According to rev-vdW-DF2, ZrPt2Se6 in C2/m has an E_form of -0.66 eV per atom.